Simulation summary

DFT-r2SCAN run on YAlTiO5 [#55] finished: electron DOS mass mde = 2.0 mₑ, NC (300 K) = 7e+19 cm⁻³, energy separation between the two lowest conduction bands = 0.13 eV, hole effective mass = 8.2 mₑ, hole density-of-states effective mass = 8.5 mₑ, effective density of states in the valence band at 300 K = 6.2e+20 cm⁻³